Simulation summary

crystal & symmetry & theory & volume [A^3/atom] \\
\hline
Hf2OsPdP2 & P-4m2 & TPSS & 17.9 \\